{"formula": "rhombohedral SnSb2Te4", "sg": "No. 166", "case": "isolated sheet, 1L", "xc": "optB88-vdW", "ionization potential [eV]": 5.16}